{"formula": "CdSiN2", "sg": "I-42d", "case": "4 GPa", "xc": "DFT (PBEsol)", "lowest ω_opt(Γ) (< 0 if imaginary) [cm-1]": 127.7, "average lattice thermal conductivity at 300 K [W/(m·K)]": 28.46, "lattice contribution to the thermal conductivity normal to the c axis at 300 K [W/(m·K)]": 29.61, "lattice thermal conductivity in the c direction at 300 K [W/(m·K)]": 26.15, "isotopically pure lattice thermal conductivity κ_pure at 300 K, averaged over x, y and z [W/(m·K)]": 30.45}
{"formula": "BeCu2Cl4", "sg": "I-42m", "xc": "hybrid DFT (HSE06)", "theoretical band gap [eV]": 4.05}
{"formula": "NaLi5TePo2", "sg": "Imm2", "xc": "PET-MAD-S 1.6 (machine-learned potential)", "enthalpy of formation [eV per atom]": -1.05}
{"formula": "IrCd2", "sg": "Fm-3m", "xc": "MACE-MPA-0 (machine-learned potential)", "polycrystalline longitudinal elastic wave velocity v_l [km/s]": 3.426, "transverse acoustic velocity v_T in polycrystalline form [km/s]": 1.461, "Debye temperature Θ_D from the average sound velocity [K]": 175.4}